Simulation summary

We ran r²SCAN on NiPd2Pt5 (I4/mmm) and found that its Ni-projected spin moment magnitude from a calculation with spin-orbit coupling is 1.15 Bohr magnetons, its Pd-projected spin moment magnitude from a calculation with spin-orbit coupling is 0.12 Bohr magnetons, its Pt-projected spin moment magnitude from a calculation with spin-orbit coupling is 0.17 Bohr magnetons and its total spin mag. moment incl. SO coupling is 2.16 μB per formula unit. We ran r²SCAN on KIrCl2F4 (P4_2/mcm) and found that its Ir-projected spin moment magnitude from a calculation with spin-orbit coupling is 0.64 Bohr magnetons. When LiEuSb (Pnma) is calculated with r2SCAN+rVV10, the Eu-projected spin moment magnitude from a calculation with spin-orbit coupling is 6.85 Bohr magnetons and the total spin mag. moment incl. SO coupling is 6.98 μB per formula unit. When ordered TiI1.5Br1.5 (Pm) is calculated with r2SCAN+U+rVV10, the Ti-projected spin moment magnitude from a calculation with spin-orbit coupling is 0.83 Bohr magnetons.